DFT results

The reaction Si-F + H2O → Si-OH + HF of one molecule with one Si-F bond in 7 at.% F-doped silica glass (SiOF) modeled as Si36F8O68 (at one 1.58 Å bond picked for a low product, with the attacked Si bonded to 1 F and 3 O, and the leaving F to 1 Si) was studied in rev-vdW-DF2 on r2SCAN+rVV10 geometries (remark: the same calculation in r2SCAN+rVV10 missed its lab check on reaction energies; the glass is a bond-switching model), where its overall reaction energy from the separated molecule and glass to the reacted glass and gaseous by-product (negative if exothermic) equals 0.21 eV.
The reaction O-H* + Ru(acac)3 → O-Ru(acac)2* + Hacac (Ru(acac)3 = tris(acetylacetonato)ruthenium) at a full inhibitor layer of (dimethylamino)trimethylsilane (bound by SiMe3(NMe2) + H* → SiC3H9* + C2H7N; 0.7 per nm²) on methyl-terminated amorphous SiO2 with residual OH (2.8 Si-CH3 and 1.4 OH per nm²), a model of SiOCH (1.45 nm² cell) was studied in optB88-vdW//r2SCAN+rVV10 (remark: not checked against measurements; one patch of a glass that a learned potential made; the separated products may be too high; the slab may have a lower form), where its overall energy change of reaction from isolated reactants to isolated products equals 1.04 eV.
the surface dissociation step AlFI2* + * → AlFI* + I* on Al/Rh-terminated RhAl(110) was studied in optB88-vdW//rev-vdW-DF2 (remark: this method puts whole depositions too far uphill; a bond is so stretched that an adsorbate may be little more than its pieces; a pose with a barely broken bond is lower), where its reaction energy E_rxn, non-interacting separate adsorbates equals -0.07 eV.
Within rev-vdW-DF2, the reaction CH3CH2C(O)CCHC* + O* → CH3CHC(O)CCHC* + OH* on Mo(110) (remark: not checked against measurements) is found to have a reaction energy E_rxn, non-interacting separate adsorbates of 0.92 eV.
Within optB88-vdW//rev-vdW-DF2, the reaction Ir(CH2CHCHCH2)(Cp)* → Ir(cyclo[CCHCHCHCH])(CH2CHCHCH2)* + H* on Ir(211) (remark: this method puts whole depositions too far uphill) is found to have a reaction energy E_rxn, non-interacting separate adsorbates of -1.79 eV.
Within optB88-vdW//r2SCAN+rVV10, the reaction O-[C4H12NSi]* + MoOF4 → O-MoOF3* + [C4H12NSi]F at a full inhibitor layer of bis(dimethylamino)dimethylsilane (bound by SiMe2(NMe2)2 + H* → SiC4H12N* + C2H7N; 1.8 per nm²), less one molecule per cell, on a-Al2O3 with an OH site density of 7.2 sites/nm² (1.11 nm² cell) (remark: not checked against measurements; one patch of a glass that a learned potential made; other bonds change too; the slab has a lower form) is found to have an overall energy change of reaction from isolated reactants to isolated products of -0.26 eV.
The reaction Si-O + NH3 → Si-NH2 + H-O of one molecule with one Si-O bond in organosilicate glass (SiCOH) with one methyl group to each Si (modelled as Si22C22O33H66) (at one 1.63 Å bond picked for a low transition state, with the attacked Si bonded to 3 O and 1 C, and the leaving O to 2 Si at an angle of 140° to the bond) was studied in rev-vdW-DF2 on r2SCAN+rVV10 geometries (remark: the same calculation in r2SCAN+rVV10 missed its lab check on reaction energies; the glass is a bond-switching model), where its reaction energy ΔE referenced to the isolated molecule and the bare glass, negative if favorable equals 0.34 eV.
Within rev-vdW-DF2//r2SCAN+rVV10, the reaction Ru(EtCp)2 → C14H17Ru* + H* (by C-H scission; Ru(EtCp)2 = bis(ethylcyclopentadienyl)ruthenium) at a full inhibitor layer of 3-hexyne (bound by hexyne → C6H9* + ½ H2; 3.4 per nm²) on clean (110) surface of tungsten (1.48 nm² cell) (remark: not checked against measurements) is found to have a reaction energy from the separated reactants to the adsorbed products of 0.87 eV.
Within rev-vdW-DF2, splitting of chemisorbed Si2Cl6 into adsorbed SiCl2SiCl3 and a chlorine adatom on Si-terminated NbSi2(10-12) (remark: not checked against measurements) is found to have a reaction energy E_rxn, non-interacting separate adsorbates of -1.35 eV.
Within optB88-vdW//rev-vdW-DF2, the reaction TiCpCl2* → TiCl2* + (Cp)* on Al-terminated γ-TiAl(110) (remark: this method puts whole depositions too far uphill) is found to have a reaction energy E_rxn, non-interacting separate adsorbates of 0.83 eV.
Within optB88-vdW//rev-vdW-DF2, the surface reaction RuH2(PF3)2_ads → RuH(PF3)2_ads + H_ads on single-crystal Ru(0001) (remark: this method puts whole depositions too far uphill; a ligand is bound by another atom than usual; a bond is so stretched that an adsorbate may be little more than its pieces) is found to have a reaction energy E_rxn, non-interacting separate adsorbates of -0.01 eV.
Within r2SCAN+rVV10//rev-vdW-DF2, the elementary step Ti(CH3)2* → Ti(CH3)* + CH3* over the Si termination of C49-TiSi2(021) indexed with a < c < b (remark: this method puts whole depositions too far uphill; a bond is so stretched that an adsorbate may be little more than its pieces) is found to have a reaction energy E_rxn, non-interacting separate adsorbates of -0.69 eV.
Within r2SCAN+rVV10, the ligand transfer F* + BCl3 → Cl* + BFCl2, which hands Cl to the added Al atom (originally bonded to 5 F; already with 2 Cl in place of as many F) on α-AlF3(01-12) decorated with a single added AlF3 unit (1.92 nm² cell) (remark: not checked against measurements; other bonds change too; the product has a lower form) is found to have a ΔE_r from isolated reactants to desorbed products of 0.33 eV and a desorption energy of the product molecule of 0.30 eV.
the surface reaction CH2CHC_ads → CHCHC_ads + H_ads on single-crystal Ni(111) was studied in RPBE//rev-vdW-DF2 (remark: not checked against measurements), where its reaction energy E_rxn, non-interacting separate adsorbates equals 0.12 eV.
The reaction Si-O + NH3 → Si-NH2 + H-O of one molecule with one Si-O bond in amorphous SiOCN containing 11 atomic percent hydrogen (modeled as Si40O40N18C10H14) (at one 1.63 Å bond picked as typical, with the attacked Si bonded to 1 O, 2 N and 1 C, and the leaving O to 2 Si at an angle of 114° to the bond) was studied in r2SCAN on r2SCAN+rVV10 geometries (remark: the same calculation in r2SCAN+rVV10 missed its lab check on reaction energies; the glass is a bond-switching model), where its reaction energy ΔE referenced to the isolated molecule and the bare glass, negative if favorable equals 1.97 eV.
Within rev-vdW-DF2, SiFI3* -> SiFI2* + I* on δ-Ni2Si(100) with Ni termination, in the b < a < c setting (remark: not checked against measurements) is found to have a reaction energy E_rxn, non-interacting separate adsorbates of -2.12 eV.
Within optB88-vdW//rev-vdW-DF2, the surface dissociation step AlF3* + * → AlF2* + F* on Al/Co-terminated CoAl(110) (remark: this method puts whole depositions too far uphill) is found to have a reaction energy E_rxn, non-interacting separate adsorbates of 0.58 eV.
the reaction SiHN(C(CH3)(NCH(CH3)2))(CH(CH3)2)* → iPr-amd* + SiH* on Cu(111) (iPr-amd: N,N'-diisopropylacetamidinate) was studied in r2SCAN+rVV10//rev-vdW-DF2 (remark: not checked against measurements), where its reaction energy E_rxn, non-interacting separate adsorbates equals 0.24 eV.
Within ωB97M-V//r2SCAN+rVV10, the reaction hexyne → C6H10* (in which the surface's Si-N bond parts; hexyne = 3-hexyne) on a-Si3N4 with 4.3 NH2/nm² and 4.3 NH/nm² (1.16 nm² cell) (remark: not checked against measurements; its edge-sharing tetrahedra may be unusually reactive; one patch of a glass that a learned potential made; the reference surface relaxed to a lower form; the slab has a lower form; the surface rearranged as it relaxed) is found to have a ΔE, separated reactants → adsorbed products, annealed surface of -1.69 eV.
Within RPBE//rev-vdW-DF2, splitting of chemisorbed CH3O into adsorbed HCHO and a hydrogen adatom on Al-terminated Al3Ta(110) (remark: not checked against measurements) is found to have a reaction energy E_rxn, non-interacting separate adsorbates of 1.45 eV.
the reaction cyclo[CH2CH2CH2CHCHCH]* → chd* + H* on Al-terminated RuAl(100) (chd: 1,3-cyclohexadiene) was studied in r2SCAN+rVV10//rev-vdW-DF2 (remark: not checked against measurements), where its reaction energy E_rxn, non-interacting separate adsorbates equals 0.33 eV.
the reaction N(CH3)2* + N2H4* → HN(CH3)2* + NH2NH* on N-terminated ε-TaN(10-11) was studied in rev-vdW-DF2 (remark: not checked against measurements), where its reaction energy E_rxn, non-interacting separate adsorbates equals -0.60 eV.
Within rev-vdW-DF2, the reaction CO* → C* + O* on Pt(111) (remark: not checked against measurements) is found to have a reaction energy E_rxn, non-interacting separate adsorbates of 1.74 eV.
The reaction Ru(tmm)(CO)3 → Ru(tmm)(CO)2* + CO (Ru(tmm)(CO)3 = tricarbonyl(trimethylenemethane)ruthenium) at a full inhibitor layer of bis(dimethylamino)dimethylsilane (bound by SiMe2(NMe2)2 + H* → SiC4H12N* + C2H7N; 2.3 per nm²), less one molecule per cell, on hydroxylated monoclinic ZrO2(-111), with 4.5 bridging OH per nm² (1.33 nm² cell) was studied in optB88-vdW//r2SCAN+rVV10 (remark: not checked against measurements), where its reaction energy from the separated reactants to the adsorbed products equals -0.11 eV and its overall energy change of reaction from isolated reactants to isolated products equals 0.08 eV.
Within PBE0-D3(BJ) on r2SCAN+rVV10 geometries, the reaction Si-H + H2O → Si-OH + H2 of one molecule with one Si-H bond in amorphous Si44N62H26 (a model of SiN:H at 20 at.% H concentration) (mean over 3 typical bonds) (remark: the same calculation in r2SCAN+rVV10 missed its lab check on reaction energies; the glass is a bond-switching model) is found to have an overall reaction energy from the separated molecule and glass to the reacted glass and gaseous by-product (negative if exothermic) of -0.96 eV.
The reaction O-H* + O-Hf(NEtMe)3* → (O)2Hf(NEtMe)2* + HNEtMe (later ligand exchange; following O-H* + Hf(NEtMe)4 → O-Hf(NEtMe)3* + HNEtMe; the grafted Hf is bonded to one O of the surface) on silicon (100)-(2×1) surface passivated with one OH and one H per dimer, OH groups in a line on one side of the dimer row (1.18 nm² cell) was studied in HSE06-D3(BJ)//r2SCAN+rVV10 (remark: not checked against measurements), where its ΔE_rxn (separated products, best site found) equals -0.15 eV.
Within HSE06-D3(BJ)//r2SCAN+rVV10, the reaction Ru(C6H6)(chd) → Ru(C6H6)* + chd (Ru(C6H6)(chd) = (benzene)(1,3-cyclohexadiene)ruthenium) on a-TiO2 with an OH site density of 4.1 sites/nm² (1.46 nm² cell) (remark: not checked against measurements; its electronic state is in doubt; one patch of a glass that a learned potential made; other bonds change too) is found to have an overall energy change of reaction from isolated reactants to isolated products of 1.11 eV.
CH2NH2* → CH2* + NH2* on N/Ti-terminated TiN(100) was studied in r2SCAN+rVV10//rev-vdW-DF2 (remark: not checked against measurements), where its reaction energy E_rxn, non-interacting separate adsorbates equals 0.70 eV.
Within rev-vdW-DF2, the reaction Rh(cod)(Cp)* + O* → Rh(cod)* + cyclo[CH(O)CHCHCHCH]* on Rh(111) (cod: 1,5-cyclooctadiene) (remark: this method puts whole depositions too far uphill) is found to have a reaction energy E_rxn, non-interacting separate adsorbates of -1.06 eV.
Within RPBE//r2SCAN+rVV10, the ligand transfer Cl* + Zn(C2H5)2 → C2H5* + ZnCl(C2H5), which hands C2H5 to a top Ni atom (originally bonded to 5 Cl) on (10-14) facet of NiCl2 (1.44 nm² cell) (remark: not checked against measurements; its electronic state is in doubt) is found to have a ΔE_r from isolated reactants to desorbed products of -0.09 eV, an energy of the adsorbed products relative to the separated reactants, before desorption of -0.08 eV and a desorption energy of the product molecule of -0.01 eV.
Within r2SCAN+rVV10, the etch step (*Ge)(*GeCl)(*Si)SiCl → the surface without it + SiCl2(g) (SiCl2 leaving, with its neighbour's Cl) on (100)-(2×1) Si0.5Ge0.5 with one Cl on each dimer atom (1.22 nm² cell) (remark: not checked against measurements; one random arrangement of the alloy) is found to have a ΔE to separated products, best site found of 4.48 eV.
the reaction Co(cyclo[CCHCHCHCH])* → Co* + cyclo[CCHCHCHCH]* on Co/Si-terminated CoSi(100) was studied in r2SCAN+rVV10//rev-vdW-DF2 (remark: this method puts whole depositions too far uphill; the energy of spin polarization is rev-vdW-DF2's; the slab's lower magnetic state isn't used), where its reaction energy E_rxn, non-interacting separate adsorbates equals 1.53 eV.